Computed values

formula  space group  system  experiment  method  remark  result
monoclinic Al8Te2Se3S3  Cm  -  -  vdW-DF-cx  -  hole effective mass (harmonic mean over directions) 0.672 m_e
rhombohedral ordered Hf0.4Zr0.6N  R-3m  -  -  GGA-PBEsol  -  cell parameter a 3.197 angstrom; lattice parameter c 39.38 angstrom; crystallographic density Dx 10.01 g/cm3; mean nearest-neighbour (NN) spacing 2.248 angstrom
hexagonal ScBN2  P-6m2  -  -  rev-vdW-DF2  -  density of states within about 0.2 eV of the Fermi energy 0.454 states/eV per atom
Nb5C2Ge2Sn  R3m  -  -  rSCAN  doubtful: it includes the strain energy of another functional's geometry  ΔEf 0.20 eV per atom
SnSbCl  P3m1  at 4 GPa  -  rVV10  doubtful  density of states within about 0.2 eV of the Fermi energy 0.304 states/eV per atom
PbGeCO  P3m1  -  -  DFT-LDA  -  V/N 15.4 Å³/atom
monoclinic ordered Ge0.2Si0.8  Cm  (100)-plane biaxial strain: +0.5%  -  GGA-PBE  -  V/N 21.3 Å³/atom
cubic CsO4Cl  -  -  -  r²SCAN  -  electron effective mass 0.56 m_e
orthorhombic barium tin oxide  Imma  in the unit cell of SrSnO3  -  GGA-PBEsol  doubtful  hole effective mass (harmonic mean over directions) 0.933 m_e
orthorhombic AlTaN2O  Fmmm  -  -  MACE-MPA-0 (machine-learned potential)  -  V/N 11.8 Å³/atom
GeF2  Pnma  +3% uniaxial strain along [010], other dimensions held  -  rev-vdW-DF2  doubtful  hole effective mass (harmonic mean over directions) 5.774 m_e
monoclinic GeSiN2O  Cm  under uniaxial strain of +0.5% in the [100] direction  -  GGA-PBEsol  doubtful  hole effective mass (harmonic mean over directions) 2.976 m_e
cubic Ni2MnTl intermetallic  Fm-3m  -  -  WC  -  density of states within about 0.2 eV of the Fermi energy 0.678 states/eV per atom; avg. Fermi velocity vF 4.627 10⁵ m/s; spin polarisation in the vicinity of the Fermi level -33.75 %; maximum site-projected spin moment 3.561 μB
wurtzite GaN  P63mc  -2.4% uniaxial strain along [1-100]  unstrained GaN (P63mc): band gap 3.5 eV (bulk)  optB88-vdW  -  calculated minimum direct band gap 1.627 eV
rhombohedral Li3Ni3AgO8 (lithium nickel silver oxide)  R-3m  under an applied pressure of 15 GPa  -  PET-OMat-S (machine-learned potential)  -  V/N 8.7 Å³/atom
ScAlO3  Cc  -  -  GGA-PBE  -  electron effective mass 0.62 m_e
tetragonal copper indium oxide  P4mm  -  -  GGA-PBEsol  -  density of states within about 0.2 eV of the Fermi energy 0.302 states/eV per atom; avg. Fermi velocity vF 5.528 10⁵ m/s
TiSiO4  C2  +1.5% biaxial strain in the (100) plane  -  GGA-PBE  -  V/N 19.3 Å³/atom
Zn2PI  -  sheet  -  r²SCAN  doubtful  electron affinity (EA) 2.42 eV
cubic VPb3 intermetallic  Pm-3n  -  -  r²SCAN  -  calculated electronic band gap 0.00 eV
CsCl-type AuLi  Pm-3m  -  -  GGA-PBEsol  doubtful  V/N 14.7 Å³/atom
orthorhombic Gd2Zr3Ge3 (gadolinium zirconium germanide)  Amm2  -  -  PBE+U  -  cell parameter a 5.865 angstrom; unit-cell parameter b 14.55 angstrom; lattice parameter c 8.301 angstrom
monoclinic TiNbGe2Si2  C2  -  -  DFT-LDA  doubtful: it includes the strain energy of another functional's geometry  ΔEf -0.54 eV per atom
trigonal PdAl2Ge2 (palladium aluminum germanide)  P-3m1  -  -  PET-OMat-S (machine-learned potential)  -  bulk modulus K 77 GPa